First-principles data

## GaSe, sheet
PBE+D3 results
ionisation energy: 5.67 eV

## ScSbSe$_2$Te (space group R3m, rhombohedral)
PBE+D3(BJ) results
a: 3.983 Å
c: 28.63 Å
ρ: 5.728 g cm⁻³
average nearest-neighbor distance ⟨d$_{NN}$⟩: 2.791 Å
average layer-to-layer distance: 9.543 Å

## WB$_4$ (space group Immm, orthorhombic), neutral boron vacancy, in-plane strain: +1.5% biaxial, plane: (001), cell size: 40 atoms, μ_W at the W-rich limit
DFT-PBEsol results
ΔE$_f$: 2.33 eV

## SnSi$_7$ (space group P3m1, trigonal)
DFT-r2SCAN results
density of electronic states g(E) within roughly 0.4 eV on either side of the Fermi level: 0.071 states/eV per atom

## CSi$_3$(11$\bar{2}$0) slab (space group P3m1, trigonal), film thickness 8.4 Å
CHGNet 0.3.0 (machine-learned potential) results
γ$_{surf}$: 0.69 J/m2

## TaVO$_5$(010) slab (space group P2$_1$/m, monoclinic), film thickness 7.4 Å
DFT-PBEsol results
γ$_{surf}$: 0.56 J/m2

## Mn2NiZn (space group P4/mmm), (110) surface, 6.1 Å film
DFT-PBE results
remark: doubtful: it includes the strain energy of another functional's geometry
γ$_{surf}$: 1.89 J/m2

## HfSeTe (space group P3m1), sheet, 1 layer
rev-vdW-DF2 results
remark: doubtful
work function φ: 4.80 eV

## cubic BaSnO$_3$, neutral tin vacancy, 40-site supercell, all Δμ = 0 relative to the elemental phases
SevenNet-l3i5 (machine-learned potential) results
ΔE$_f$: 9.41 eV

## PbSnS$_2$(010) slab (space group Amm2, orthorhombic), film thickness 10.2 Å
DFT-PBEsol results
ionisation energy: 4.82 eV

## rocksalt NaCl(110) slab, film thickness 7.9 Å
WC results
remark: doubtful: it includes the strain energy of another functional's geometry
γ$_{surf}$: 0.38 J/m2
observed: NaCl (Fm-3m): surface energy = 0.3 J/m² (experimental)

## ZrMo$_2$ Laves phase
WC results
density of electronic states g(E) within roughly 0.4 eV on either side of the Fermi level: 0.651 states/eV per atom

## RuNiAgAl$_2$(110) slab (space group I4mm, tetragonal), film thickness 6.3 Å
DFT-PBEsol results
γ$_{surf}$: 1.92 J/m2

## TiRuO$_4$(010) slab (space group Cmmm, orthorhombic), film thickness 13.3 Å
DFT-PBE results
γ$_{surf}$: 0.49 J/m2

## Ta2AgAl5 (space group P4/mmm), neutral Ag vacancy, 32-atom cell
DFT-r2SCAN results
density of electronic states g(E) within roughly 0.4 eV on either side of the Fermi level: 0.525 states/eV per atom

## LuYO3 (space group C2/m)
DFT-r2SCAN results
average distance d$_{avg}$ from Lu to the 7 nearest atoms: 2.344 Å

## TaWMo$_2$ (space group Fm$\bar{3}$m, cubic), hafnium substitutional on molybdenum, substitution level 1/16
LAK results
density of electronic states g(E) within roughly 0.4 eV on either side of the Fermi level: 0.479 states/eV per atom

## AsI3 (space group P-31m), sheet, 2 layers
PBE+D3(BJ) results
average nearest-neighbor distance ⟨d$_{NN}$⟩: 2.870 Å
thickness d from the bottommost to the topmost atom: 10.20 Å
average layer-to-layer distance: 6.833 Å

## SrScSi4 (space group I-4m2), (100) surface, 8.4 Å film
r2SCAN+rVV10 results
remark: doubtful
density of electronic states g(E) within roughly 0.2 eV on either side of the Fermi level: 0.363 states/eV per atom

## TiW(100) slab (space group Cmmm, orthorhombic), film thickness 9.4 Å
DFT-PBEsol results
γ$_{surf}$: 2.92 J/m2

## Mo$_6$CoAl (space group Pm$\bar{3}$, cubic)
DFT-PBE results
density of electronic states g(E) within roughly 0.4 eV on either side of the Fermi level: 0.936 states/eV per atom
DOS spin polarization near E$_F$: -9.84 %
maximum atom-resolved spin moment: 0.451 Bohr magnetons

## IrPd$_2$NiSi$_2$(11$\bar{2}$0) slab (space group P3m1, trigonal), film thickness 4.0 Å
DFT-PBE results
theoretical band-gap energy: 0.00 eV

## Mg3Zn2O5 (space group C2/m), (100) surface, 8.6 Å film
rigid-ion Morse (force field) results
γ$_{surf}$: 2.78 J/m2

## Mg$_2$CdHgTe$_4$ (space group Pm, monoclinic), neutral tellurium-on-mercury antisite, 32 atoms/cell
HSEsol results
theoretical widest gap in the density of states around E$_F$: 1.318 eV
theoretical occupied-unoccupied gap: 1.318 eV